Formula	Case	Theory	Remark	Core-level C 1s binding-energy shift (relative to C bonded to 3 H and Si in gaseous SiMe3Cl) [eV]
a-SiO$_2$ (4.1 OH/nm²)	C atom (in C2H6ClSi; bonded to 3 H and Si; one of 2 alike) of the adsorbed product of the step O-H* + SiMe3Cl → O-SiMe2Cl* + CH4, at a coverage of 0.69/nm²	PBEsol ΔSCF on r2SCAN+rVV10 geometries	not checked against measurements; one small patch, and a learned potential made the glass; the surface is metastable, as it has a lower form; the product may have lower forms	-0.02